Simulation summary

COS on clean Rh(111), not dissociated, surface concentration 1.01E14 cm-2 by r2SCAN+rVV10 (remark: at best metastable, as a reacted form is lower in r2SCAN+rVV10) -> surface deformation energy 0.07 eV, adsorbate distortion energy 0.04 eV, adsorbate-surface interaction energy E_int at the adsorbed geometry -0.94 eV, non-local dispersion part of the adsorption energy -0.29 eV, change in vibrational zero-point energy (ZPE) due to adsorption 0.00 eV, highest harmonic ν̃ of the adsorbate 2054 cm⁻¹
thiophene adsorbed on a free monolayer of MoS2, coverage 0.72 per nm², intact by r2SCAN+rVV10 -> surface deformation energy 0.00 eV, adsorbate distortion energy 0.00 eV, adsorbate-surface interaction energy E_int at the adsorbed geometry -0.46 eV, non-local dispersion part of the adsorption energy -0.31 eV
HCOOH adsorbed on 4H-SiC(0001) with monolayer OH termination of the top Si atoms, not dissociated, surface concentration 1.02E14 cm-2 by r2SCAN+rVV10 (remark: an idealized termination) -> surface deformation energy 0.18 eV, adsorbate distortion energy 0.05 eV, adsorbate-surface interaction energy E_int at the adsorbed geometry -0.86 eV, non-local dispersion part of the adsorption energy -0.16 eV, change in vibrational zero-point energy (ZPE) due to adsorption 0.05 eV, highest harmonic ν̃ of the adsorbate 3085 cm⁻¹
CHF3 on θ = 0.5 ML O (threefold hollows, 2×1) on W(110), not dissociated, surface concentration 0.88E14 cm-2 by r2SCAN+rVV10 -> surface deformation energy 0.00 eV, adsorbate distortion energy 0.00 eV, adsorbate-surface interaction energy E_int at the adsorbed geometry -0.33 eV, non-local dispersion part of the adsorption energy -0.20 eV, change in vibrational zero-point energy (ZPE) due to adsorption 0.01 eV, highest harmonic ν̃ of the adsorbate 3130 cm⁻¹